ScRuAuZn (space group Pmmm); r²SCAN; compression modulus: 153 GPa
Sn2TeSe3 (space group Pm); r2SCAN+rVV10; compression modulus: 30 GPa
Zr2RhZn (space group P4/mmm); r²SCAN; compression modulus: 140 GPa
Ni5Cu3 (space group R-3m); r²SCAN; compression modulus: 200 GPa
Ni7Cu (space group Fm-3m); r²SCAN; compression modulus: 213 GPa
InGaSn3 (space group P21/m); r²SCAN; compression modulus: 40 GPa
ZrRh (space group Cmcm); r²SCAN; compression modulus: 173 GPa
Ag2CuSn (space group P4/mmm); r²SCAN; compression modulus: 98 GPa
MgZrRhZn (space group F-43m); r²SCAN; compression modulus: 123 GPa
Rh2Pd2Pt3 (space group C2/m); r²SCAN; compression modulus: 223 GPa
α-VO(SO4) (space group P4/n); r2SCAN+U+rVV10; compression modulus: 62 GPa
Ta10Ga6N (space group P-31m); r²SCAN; compression modulus: 209 GPa
Fe3PdP2 (space group Pmc21); r²SCAN; compression modulus: 181 GPa
La2Ga6Al (space group P-3m1); r²SCAN; compression modulus: 74 GPa
CaLaNiO4 (space group I4mm); r2SCAN+U; compression modulus: 155 GPa
BaAl4O7 (space group C2/c); r²SCAN; compression modulus: 108 GPa
IrPtAl2 (space group Cmmm); r²SCAN; compression modulus: 229 GPa
AlTaO4 (space group P21/c); r²SCAN; compression modulus: 235 GPa
ScZrP (space group Pnma); r²SCAN; compression modulus: 122 GPa
Ti4Rh7Ge6 (space group Im-3m); r²SCAN; compression modulus: 193 GPa
Mg6RhIn2 (space group P-62m); r²SCAN; compression modulus: 53 GPa
ErIrSn (space group P-62m); r²SCAN; compression modulus: 134 GPa
La8PtZn2 (space group C2/m); r²SCAN; compression modulus: 38 GPa
La3Ni2Ge7 (space group Cmmm); r²SCAN; compression modulus: 90 GPa
FrOCN (space group Ima2); r²SCAN; compression modulus: 18 GPa
Sr8RhPdAu2 (space group P2/m); r²SCAN; compression modulus: 23 GPa
ScNiRhIr (space group Pmmm); r²SCAN; compression modulus: 209 GPa
Pt5AlGe (space group P4/mmm); r²SCAN; compression modulus: 222 GPa
VCr2Si (space group Ama2); r²SCAN; compression modulus: 197 GPa
LaYPtCu (space group Amm2); r²SCAN; compression modulus: 78 GPa
Tl2GeSe3 (space group P-1); r2SCAN+rVV10; compression modulus: 22 GPa
Co7Se8 (space group P3121); r²SCAN; compression modulus: 89 GPa